Computed values

harmonic transition-state theory on rev-vdW-DF2 run on CH3CHCH(a) → CH3CCH(a) + H(a) on IrAl(110)-Al/Ir (remark: this method missed its lab check on barriers) finished: log10(k_f/s⁻¹) at 200 °C = 9.0, log10(k_f/s⁻¹) at 300 °C = 9.8, log10(k_f/s⁻¹) at 400 °C = 10.3, log10 of the site-normalized backward rate constant in s⁻¹ at unit coverages, 300 °C = 3.0
harmonic transition-state theory on rev-vdW-DF2 run on the reaction CH3CH2C(O)CCHCHCH* + O* → CH3CH2C(O)CCHCHC* + OH* on Co(0001) (remark: this method missed its lab check on barriers) finished: log10 of the forward rate constant in s⁻¹ at 200 °C, per site at unit coverages = 1.5, log10 of the forward rate constant in s⁻¹ at 300 °C, per site at unit coverages = 3.5, log10 of the forward rate constant in s⁻¹ at 400 °C, per site at unit coverages = 5.0, log10 of the site-normalized backward rate constant in s⁻¹ at unit coverages, 300 °C = 5.2
harmonic transition-state theory on RPBE//rev-vdW-DF2 run on SiH2I2(a) → SiH2I(a) + I(a) on CoSi(100)-Co/Si (remark: an adsorbate has partly split; it probably has a faster way to split) finished: log10(k_f/s⁻¹) at 200 °C = 10.9, log10(k_f/s⁻¹) at 300 °C = 11.1, log10(k_f/s⁻¹) at 400 °C = 11.3
harmonic transition-state theory on optB88-vdW//rev-vdW-DF2 run on the reaction Mo(C2H4)Cl4* → MoCl4* + C2H4* on Mo(110) (remark: the same calculation in rev-vdW-DF2 missed its lab check on barriers; no saddle was found on the path) finished: log10(k_f/s⁻¹) at 200 °C = 9.1, log10(k_f/s⁻¹) at 300 °C = 10.5, log10(k_f/s⁻¹) at 400 °C = 11.4, log10 of the site-normalized backward rate constant in s⁻¹ at unit coverages, 300 °C = 1.9
harmonic transition-state theory on RPBE//rev-vdW-DF2 run on splitting of CH3CH* into co-products CH3* and CH* on the (211) face of rhodium finished: log10(k_f/s⁻¹) at 200 °C = 1.4, log10(k_f/s⁻¹) at 300 °C = 3.3, log10(k_f/s⁻¹) at 400 °C = 4.7, log10 of the site-normalized backward rate constant in s⁻¹ at unit coverages, 300 °C = 1.6
harmonic transition-state theory on optB88-vdW//rev-vdW-DF2 run on the reaction P2* → 2 P* on Al/Rh-terminated RhAl(110) (remark: the same calculation in rev-vdW-DF2 missed its lab check on barriers; an adsorbate's atoms are at most weakly bonded to each other) finished: log10(k_f/s⁻¹) at 200 °C = 4.8, log10(k_f/s⁻¹) at 300 °C = 6.1, log10(k_f/s⁻¹) at 400 °C = 7.1
harmonic transition-state theory on optB88-vdW//rev-vdW-DF2 run on reaction Ru(EtCp)(dmpd)* → Ru(cyclo[C(CHCH3)CHCHCHCH])(dmpd)* + H* on Ru(0001) precovered with 5.0 H per nm², 1.59 nm² cell, dmpd: 2,4-dimethylpentadienyl (remark: the same calculation in rev-vdW-DF2 missed its lab check on clean surfaces' barriers; the search may have missed a lower arrangement of the layer; may be too fast, as any rise to the separated fragments isn't counted) finished: log10(k_f/s⁻¹) at 200 °C = 9.5, log10(k_f/s⁻¹) at 300 °C = 10.1, log10(k_f/s⁻¹) at 400 °C = 10.6
harmonic transition-state theory on RPBE//rev-vdW-DF2 run on reaction of adsorbed Mo(NH2)F3 to form adsorbed Mo(HF)(NH)F2 at the molybdenum/nitrogen-terminated (001) face of beta-phase Mo2N (remark: only an estimate, as no saddle converged) finished: log10(k_f/s⁻¹) at 200 °C = -6.4, log10(k_f/s⁻¹) at 300 °C = -2.8, log10(k_f/s⁻¹) at 400 °C = -0.2, base-10 logarithm of the reverse reaction rate constant in s⁻¹ at 300 °C = 13.1
harmonic transition-state theory on optB88-vdW//rev-vdW-DF2 run on the reaction Ti(CH3CH(CH3)O)* → Ti* + CH3CH(CH3)O* on Si-terminated C49-TiSi2(021) (axes a < c < b) (remark: the same calculation in rev-vdW-DF2 missed its lab check on barriers; the saddle has no imaginary mode on a rigid slab) finished: log10(k_f/s⁻¹) at 200 °C = -4.9, log10(k_f/s⁻¹) at 300 °C = -2.0, log10(k_f/s⁻¹) at 400 °C = 0.1, log10 of the site-normalized backward rate constant in s⁻¹ at unit coverages, 300 °C = 2.9
harmonic transition-state theory on rev-vdW-DF2 run on the reaction CH2NH2* → CHNH2* + H* on Si-terminated tetragonal MoSi2(112) (remark: this method missed its lab check on barriers) finished: log10(k_f/s⁻¹) at 200 °C = -1.2, log10(k_f/s⁻¹) at 300 °C = 1.2, log10(k_f/s⁻¹) at 400 °C = 2.9
harmonic transition-state theory on optB88-vdW//rev-vdW-DF2 run on Al–ligand bond scission in adsorbed Al(CH3CH(CH2)CH3)3I yielding surface-bound Al(CH3CH(CH2)CH3)2I and CH3CH(CH2)CH3 fragments on Al/Sc-terminated Al3Sc(111) (remark: the same calculation in rev-vdW-DF2 missed its lab check on barriers; an adsorbate has partly split) finished: log10(k_f/s⁻¹) at 200 °C = 6.4, log10(k_f/s⁻¹) at 300 °C = 7.4, log10(k_f/s⁻¹) at 400 °C = 8.1, log10 of the site-normalized backward rate constant in s⁻¹ at unit coverages, 300 °C = 3.2
harmonic transition-state theory on RPBE//rev-vdW-DF2 run on reaction Ti(N(CH3)2)(Cp)* → Ti(N(CH3)2)* + (Cp)* on Al-terminated γ-TiAl(110) (remark: may include the slab's own magnetism) finished: log10(k_f/s⁻¹) at 200 °C = -6.5, log10(k_f/s⁻¹) at 300 °C = -2.9, log10(k_f/s⁻¹) at 400 °C = -0.4, log10 of the site-normalized backward rate constant in s⁻¹ at unit coverages, 300 °C = 8.5